Q: What does rSCAN give for InO7ScSi2 (Imma, #74) (remark: doubtful: the cell and its end members may not have kept one structure)?
A: The formation energy referenced to the Fd-3m phases of In2Si2O7 and Sc2Si2O7 is 10.77 meV per atom.